{"formula": "monoclinic HfO2", "sg": "P2_1/c, no. 14", "case": "Te_O center, on the O site with 4 Hf neighbours at a mean 2.20 Å, net spin 1 μB at charge +5 and 0 μB at charge +4, in a metastable form at charge +5", "xc": "DD-r2SCAN", "remark": "it has rearranged away from the named sites; one charge is never the lowest (negative U); an unsure charge correction; the host also self-traps holes; such barriers missed their lab check, and real ones can be far lower", "classical capture barrier from the configuration-coordinate curves (hole capture at charge +4) [eV]": 0.01, "Marcus capture barrier (hole capture at charge +4) [eV]": 0.00}